Calculated properties

| Compound | Space group | Theory | Remark | Energy of formation [eV per atom] |
|---|---|---|---|---|
| ScLiNaSbS4 | P2/m, no. 10 | DFT (PBEsol) | - | -1.26 |
| Cd4Pd6SnPb | C2/m | DFT (PBEsol) | - | -0.40 |
| PbSnGe2 | Cc, no. 9 | SevenNet-0 (machine-learned potential) | - | 0.15 |
| CsSbSeTe | R3m, no. 160 | PET-OMAD-S (machine-learned potential) | - | -0.59 |
| Fe2NbSr3Se9 | P-3m1, no. 164 | HSE06 hybrid DFT | doubtful: it includes the strain energy of another functional's geometry | -0.91 |
| PtMo2ReSe8 | P2/m, no. 10 | SOGGA | doubtful: it includes the strain energy of another functional's geometry | -0.24 |
| Ni3Rh | Pmmn, no. 59 | DFT-LDA | doubtful: it includes the strain energy of another functional's geometry | 0.06 |
| AuTi4AsP2 | P-6m2, no. 187 | DFT-LDA | doubtful: it includes the strain energy of another functional's geometry | -0.97 |